Simulation summary

r2SCAN+U gives beta-MnO2 (P42/mnm) a ρ of 5.21 g cm⁻³ and a formation energy with respect to competing phases of -71 meV per atom. In experiments on it, the density is 5.203 g/cm³ (pyrolusite, X-ray). r2SCAN predicts that SrCaGa3Al (P3m1) has a ρ of 4.37 g cm⁻³, a formation energy with respect to competing phases of 37 meV per atom and a density of states at the Fermi level of 0.16 per eV per atom. r2SCAN+U gives Fe4Cs13O17 (P1) a ρ of 4.58 g cm⁻³ and a formation energy with respect to competing phases of 32 meV per atom. PBE gives EuGe2 (P-3m1) a ρ of 6.86 g cm⁻³, a formation energy with respect to competing phases of 13 meV per atom, an energy of cohesion of 3.69 eV atom⁻¹ and a density of states at the Fermi level of 0.30 per eV per atom. Experimentally, EuGe2 (P-3m1) has a density of 6.67 g/cm³ (hexagonal, EuGe2 type, pycnometry). PBE predicts that TaW2BP2 (Amm2) has a ρ of 12.62 g cm⁻³, a formation energy with respect to competing phases of 65 meV per atom, an energy of cohesion of 6.87 eV atom⁻¹ and a density of states at the Fermi level of 0.44 per eV per atom. PBEsol gives ReCu3Ba4O12 (R-3m) a ρ of 7.10 g cm⁻³. r2SCAN predicts that Pb2Ag5O6 (P-31m) has a ρ of 8.95 g cm⁻³, a formation energy with respect to competing phases of 55 meV per atom, an energy of cohesion of 3.36 eV atom⁻¹ and a density of states at the Fermi level of 0.09 per eV per atom. r2SCAN+rVV10 gives ScFeLiS3 (C2/m) a ρ of 3.37 g cm⁻³, a formation energy with respect to competing phases of 63 meV per atom and an energy of cohesion of 4.81 eV atom⁻¹.